DFT results

RPBE ΔSCF on r2SCAN+rVV10 geometries gives a Mo atom (in ClMoO; bonded to O and Cl, and to 2 Ru of the surface) of reacted MoOCl4 (split into ClMoO (on Ru) and 3 × Cl (on Ru)) on bare Ru(0001) (coverage 0.99 per nm²) (remark: its lab check passed, but had no case like this; its calibration, in a metal, may not carry over; other products may be lower; less sure for a transition metal in a compound) a Mo 3d5/2 core-electron binding energy (CEBE) from E_F on a scale anchored to one measured line of 228.52 eV.
r2SCAN on r2SCAN+rVV10 geometries predicts that a surface Si atom (bonded to 3 Si, and to O of the adsorbate; level with the adsorbate-free surface's top heavy atom) beside reacted HCHO (turned into CH3O (with H from the slab, on Si)) on hydrogen-passivated Si(100)-2×1 surface with a single H on every dimer atom (θ = 0.85 nm⁻²) (remark: other products may be lower) has a ground-state partial charge on Si from Bader analysis of 0.94 e and a Bader charge on Si in the core-hole state, including the charge of the hole of -0.23 e.
HISS + one-dimensional multiphonon theory with HSE06 coupling predicts that a substitutional rhenium impurity at the hafnium site (ReHf) in monoclinic hafnia (#14) (M_tot = 3 μ_B at q = 0, M_tot = 2 μ_B at q = -1) (remark: such values missed their lab check badly, and real capture can be far faster) has an electron-capture cross section of the 0 charge state at 300 K, direct multiphonon process of 1.5e-15 cm².
vdW-DF2 predicts that TiF4/NiAl(110), clean surface (molecular adsorbate, areal density 1.08 nm⁻²) has a length of the shortest adsorbate-to-surface Ti-Ni bond of 2.32 Å.
HSE06 hybrid DFT predicts that a substitutional mercury impurity at the gallium site (HgGa) in InGaZnO4 (IGZO) (#10) (Ga and Zn ordered in rows, charge 0, spin 1/2, about Cs symmetry, nucleus: O with 2 Zn at 1.94 Å, 1 Ga at 2.02 Å and 1 Hg at 2.20 Å, 2.72 Å from the atom with the most spin) has a net p-electron spin within the atom's projector augmented-wave sphere of 0.118 electrons.
r2SCAN ΔSCF on r2SCAN+rVV10 geometries gives an Al atom (in C4H10AlO; bonded to O and C, and to 2 O of the surface) of the adsorbed product of the step O-H* + AlMe2(OiPr) → O-AlMe(OiPr)* + CH4 on hydroxylated alpha-phase Al2O3 (0001) with 15.3 × 10¹⁴ bridging OH groups per cm² (θ = 0.73 nm⁻²) (remark: not checked against measurements; the product may have lower forms) an Al 2p3/2 core-level shift relative to Al bonded to O and 2 C in gas-phase AlMe2(OiPr) of -2.03 eV, an initial-state part of the Al 2p3/2 shift (relative to Al bonded to O and 2 C in gaseous AlMe2(OiPr)) of -1.09 eV and a final-state (screening) part of the Al 2p3/2 shift (relative to Al bonded to O and 2 C in gaseous AlMe2(OiPr)) of -0.94 eV.
LAK on r2SCAN geometries gives an O atom (bonded to 3 Ga; 2.85 Å from the defect) at an O vacancy (charge +2; the missing O was bonded to 3 Ga; nearest metals Ga at 2.0 Å, Ga at 2.1 Å, Ga at 2.5 Å, In at 3.0 Å and Ga at 3.3 Å) in amorphous InGaO_x (In/Ga = 1/5) (remark: such values missed their lab check; a learned potential made the glass) a C_Q(¹⁷O) of 5.40 MHz.
r2SCAN-D4//ωB97X-D3(BJ) gives the gas-phase dissociation ZnI → Zn + I (remark: not checked against measurements) an energy required to break the bond at T = 0 K of 1.30 eV.
HSE06 ΔSCF on r2SCAN+rVV10 geometries gives a C atom (in C6H20InN3; bonded to 3 H and N; 1.5 Å above the adsorbate-free surface's top heavy atom; one of 5 alike) of reacted In(NMe2)3 (turned into C6H20InN3 (with H2 from the slab, on O)) on α-cristobalite SiO2(101) with 4.9 single silanols per nm² (coverage 0.61 per nm²) (remark: its lab check passed, but had no case like this; other products may be lower) a BE(C 1s) relative to E_vac of the surface prior to adsorption (single-line experimental calibration) of 292.14 eV.
rev-vdW-DF2 gives substitutional Zn at the Ti site 4.2 Å below the Al-terminated γ-TiAl(110) surface (4-atom cell indexing) (remark: this method missed its lab check on pure metals) a formation energy of substitutional Zn on the Ti site (referenced to the elemental solids) of 0.37 eV.
r2SCAN+rVV10//rev-vdW-DF2 gives IrF adsorbed on Ir(211) precovered with 7.3 CO per nm² (1.09 nm² cell) (remark: the same calculation in rev-vdW-DF2 missed its lab check on clean surfaces; the layer rearranges into a higher form than its reference, and a lower one may exist; the layer has a lower arrangement that the search missed) a ΔE_f (vs. Ir(s), HF(g), H2(g)) of 0.18 eV and a shift in adsorption energy vs. the clean surface (positive if weaker) of 0.53 eV.
transition-state theory on r2SCAN+rVV10 predicts that tetrakis(dimethylamido)molybdenum adsorbed on a full inhibitor layer of acetylacetone (enol) (bound by Hacac → C5H7O2* + ½ H2; 2.7 per nm²) on clean W(110) (1.48 nm² supercell, gas pressure 10 Pa) (remark: not checked against measurements; with estimated vibrations) has a log10 θ_eq of the intact molecule at 250 °C, neglecting reactions of -8.5.
r2SCAN+rVV10 predicts that CF2 on NH-terminated θ-TaN(0001), a complete NH layer occupying the next N sites (molecular adsorbate, areal density 1.12 nm⁻²) (remark: an idealized termination; at best metastable, as a reacted form is lower in r2SCAN+rVV10; a bond of the surface opens) has a Bader net charge on the adsorbed molecule or its fragments of 0.76 e and a work function shift upon adsorption of -0.08 eV.
r2SCAN + defect scattering theory predicts that off-center C on Rh's site in Rh2Si (Pnma) (the 4c Rh site whose nearest neighbor is Si at 2.39 Å) (remark: not checked against measurements; a host atom left its site as it relaxed) has an orientationally averaged specific residual resistivity (dilute limit) of 86.6 μΩ cm per at.%, a dρ_0,a/dc (c → 0) of 95.6 μΩ cm per at.%, a dilute-limit defect resistivity per at.% for current along b of 99.2 μΩ cm per at.% and a c-axis residual resistivity per atomic percent in the dilute limit of 65.1 μΩ cm per at.%.
optB88-vdW//rev-vdW-DF2 predicts that the reaction Ru(cyclo[CCHCHCHCH])(Cp)* → Ru(Cp)* + cyclo[CCHCHCHCH]* on Al-terminated RuAl(100) (remark: this method puts whole depositions too far uphill) has an energy change of the surface reaction, each species adsorbed on its own of -0.06 eV.
transition-state theory on r2SCAN+rVV10 predicts that the reaction SiH3CH3(g) → SiH2CH3* + H* (dissociative adsorption) at the two atoms of one dimer (bare Ge and bare Ge) on otherwise H-passivated Ge(001)-2×1 surface (cell cross-section 2.56 nm² parallel to the surface) (remark: this method missed its lab check on barriers) has a log₁₀ of the rate of crossing the barrier from the gas, per free site, in s⁻¹, at p = 1 Torr and T = 300 °C of 0.3, a log₁₀ of the rate of crossing the barrier from the gas, per free site, in s⁻¹, at p = 1 Torr and T = 400 °C of 0.5, a log₁₀ of the rate of crossing the barrier from the gas, per free site, in s⁻¹, at p = 1 Torr and T = 500 °C of 0.8, a log10 of the rate constant in s⁻¹ from the adsorbed state at 300 °C of 7.1, a log10 of the rate constant in s⁻¹ from the adsorbed state at 400 °C of 7.9 and a log10 of the rate constant in s⁻¹ from the adsorbed state at 500 °C of 8.5.
ωB97M-V//PBE0-D3(BJ) gives the gas-phase reaction GaI3 → GaI2 + I (remark: not checked against measurements) an enthalpy of bond dissociation at 298 K of 253.1 kJ mol⁻¹, a Gibbs free energy of reaction at 298 K and 1 bar of 210 kJ mol⁻¹, a Gibbs free energy of reaction at 500 K and 1 bar of 180 kJ mol⁻¹ and a Gibbs free energy of reaction at 700 K and 1 bar of 149 kJ mol⁻¹.
r2SCAN meta-GGA gives substitutional silver on an tantalum site in a-Ta50C25N25 (averaged over sites) (remark: a learned potential made the glass) a net Bader charge of Ag of -0.05 e, a QTAIM atomic volume of Ag of 16.7 Å3, a local moment on the Ag atom of 0.0 Bohr magnetons and a nearest-neighbour distance from Ag of 2.23 Å.
DD-PBE0 gives Cl on O's site in amorphous In-Zn oxide (In:Zn = 1:3) (at an O site originally bonded to In at 2.08 Å, In at 2.11 Å, Zn at 2.15 Å, In at 2.35 Å) (remark: a learned potential made the glass; not checked against measurements; one site in one model) an incorporation energy of ½Cl2 into the O vacancy (initial charge 0, final charge +1, Fermi energy at the CBM, negative if exothermic) of -0.86 eV and an incorporation energy of ½Cl2 into the O vacancy (initial charge +2, final charge +1, Fermi energy at the CBM, negative if exothermic) of -0.96 eV.
rev-vdW-DF2 predicts that the elementary step MoO(C2H5)Cl3* + H* → MoOCl3* + C2H6* on Mo(110) (remark: this method puts whole depositions too far uphill) has an energy change of the surface reaction, each species adsorbed on its own of -0.44 eV.
harmonic transition-state theory on RPBE//rev-vdW-DF2 predicts that *IrCl(CO)3 + *AlH2 → *Ir(CO)3 + *AlH2Cl on the mixed Al/Ir-terminated IrAl(110) surface (remark: a bond is so stretched that an adsorbate may be little more than its pieces; the barrier may be far too high, as the path may not begin at the reactant's lowest pose; only an estimate, as no saddle converged) has a log10 of the forward rate constant in s⁻¹ at 200 °C, per site at unit coverages of 4.6, a log10 of the forward rate constant in s⁻¹ at 300 °C, per site at unit coverages of 6.0, a log10 of the forward rate constant in s⁻¹ at 400 °C, per site at unit coverages of 7.1 and a log10 of the reverse rate coefficient in s⁻¹ per surface site at 300 °C, for unit coverages of the reacting species of -10.8.
HSE06 on r2SCAN geometries gives a Zn atom (bonded to 4 O; 3.19 Å from the defect) at interstitial H (charge -1; as a hydroxyl; nearest metals Zn at 2.5 Å, In at 2.6 Å, In at 2.6 Å, Ga at 2.7 Å and Zn at 2.9 Å) in amorphous mixed oxide of indium, gallium and zinc in the atomic proportions 5:1:6 (remark: such values missed their lab check; a learned potential made the glass; it may ionize in a larger cell; metals trap two of the electrons, and in HSE06 such forms are almost never as stable as charge +1) a ⁶⁷Zn NMR quadrupolar coupling parameter C_Q of 18.6 MHz.
HSE06 on r2SCAN geometries gives a Ga atom (neighbours O at 1.85, 1.88, 1.89, 2.07 and 2.10 Å; nearest metal Ga at 3.08 Å; 4.73 Å from the defect) at an O vacancy (charge +1; the missing O was bonded to 1 In and 2 Ga; nearest metals Ga at 1.8 Å, Ga at 1.9 Å, In at 2.7 Å, Zn at 3.4 Å and In at 3.5 Å) in amorphous mixed oxide of indium, gallium and zinc in the atomic proportions 1:3:2 (remark: a learned potential made the glass; this form is never the stable one in HSE06) a s-orbital spin population in the atom's PAW sphere of 0.003 electrons, an α minus β p-electron population in the atom's PAW sphere of 0.005 electrons and a l = 2 spin population in the atom's PAW augmentation sphere of 0.002 electrons.
HSE06 hybrid DFT gives Cl_ad on free-standing ML GaS (remark: not checked against measurements) an E_f(q = 0), Cl2 gas reference of 0.16 eV.
r2SCAN-D4//ωB97X-D3(BJ) predicts that gaseous YCl2(OMe) (name: dichloro(methoxo)yttrium) (remark: not checked against measurements) has a vertical ionization energy of 9.78 eV, an adiabatic ionization energy of 9.46 eV, a VEA of 1.04 eV, an electron affinity (adiabatic) of 1.15 eV and an anion vertical electron detachment energy (VEDE) of 1.31 eV.
transition-state theory on rev-vdW-DF2//r2SCAN+rVV10 predicts that the reaction O-H* + MoO2Cl2 → O-MoO2Cl* + HCl at a full inhibitor layer of (dimethylamino)trimethylsilane (bound by SiMe3(NMe2) + H* → SiC3H9* + C2H7N; 3.0 per nm²) on hydroxylated (-111) surface of monoclinic ZrO2, with 4.5 bridging OH groups per nm² (1.33 nm² supercell, gas pressure 10 Pa) (remark: not checked against measurements; from a constrained structure, not a true saddle; the top may be a constrained point on the way into the layer; with estimated vibrations) has a lg(r_net / s⁻¹) per site, competing pathways excluded, T = 250 °C of -12.4, a lg(r_net / s⁻¹) per site, competing pathways excluded, T = 400 °C of -9.9 and a lg(r_net / s⁻¹) per site, competing pathways excluded, T = 550 °C of -8.3.
PBEsol ΔSCF on r2SCAN+rVV10 geometries predicts that an F atom (in FN; bonded to N) of reacted NF3 (split into FN (on Cu) and 2 × F (on Cu)) on clean Cu(111) (θ = 1.14 nm⁻²) (remark: not checked against measurements; other products may be lower) has a ΔBE(F 1s) vs. F bonded to N in NF3(g) (adsorbate-free surface work function Φ added) of -5.55 eV.
PBEsol ΔSCF on r2SCAN+rVV10 geometries predicts that an S atom (in SH; bonded to H, and to Si of the surface; donating an H bond to N) of reacted H2S (split into SH (on Si) and H (on N)) on clean β-Si3N4(0001) slab (θ = 0.67 nm⁻²) (remark: not checked against measurements; the surface is metastable, as it has a lower form; other products may be lower) has a S 2p3/2 core-level shift with respect to S bound to 2 H atoms in gaseous H2S of -2.79 eV.
RPBE on rev-vdW-DF2 geometries predicts that single W atom on freestanding monolayer 1H-TaS2 with an O_S substitutional defect in the upper face (remark: not checked against measurements) has a penetration barrier from above, relative to the landing site of 2.76 eV and an E_a for penetration of the sheet from below, from the landing site of 2.99 eV.
r2SCAN-D4//PBE0-D3(BJ) predicts that the gas-phase reaction TeH(NHMe) → Te + MeNH2 (remark: not checked against measurements; the products need a change of spin) has an enthalpy of activation at 298 K (one step) of 133.6 kJ mol⁻¹.
r2SCAN meta-GGA predicts that an O atom (bonded to 4 Zn; 3.24 Å from the defect) at interstitial H (charge -1; as a hydroxyl; nearest metals Zn at 2.3 Å, Zn at 2.4 Å, Ga at 2.5 Å, Zn at 2.5 Å and Zn at 2.6 Å) in amorphous GaZnO_x (Ga/Zn = 1/5) (remark: such values missed their lab check; a learned potential made the glass; it may ionize in a larger cell; metals trap two of the electrons, and in HSE06 such forms are almost never as stable as charge +1; includes a lasting rearrangement of the glass; the sign means little, as η is near 1) has a C_Q(¹⁷O) of -1.85 MHz and an EFG asymmetry parameter η of 0.99.
r2SCAN+rVV10 gives wurtzite-structure AlN with an overall cation-site Y fraction of 8.33% and the dopants placed only in every other basal plane (no external stress, supercell composition Al44Y4N48) a mean Z* of Al normal to the c axis of 2.56 e, a mean Z*_∥(Al), parallel to c of 2.68 e, a mean Z* of Y normal to the c axis of 3.23 e, a mean Z*_∥(Y), parallel to c of 3.35 e, a mean Z* of N normal to the c axis of -2.61 e and a mean Z*_∥(N), parallel to c of -2.73 e.